LuScGe2O7 [C2], on the lattice of LaScGe2O7 / SevenNet-0+D3(BJ) (machine-learned potential) (remark: without LO-TO splitting) / top optical phonon: 838 cm⁻¹